When orthorhombic CdCs₂S₂ (#72) ((010)-plane biaxial strain: +1.6%, cell clamped out of plane) is calculated with r2SCAN+D3(BJ)-ATM, the ⟨ε∞⟩ is 3.710 and the mean long-wavelength refractive index is 1.926. We ran PBEsol on ScAuCo4 (F-43m) and found that its V/N is 12.8 A^3/atom.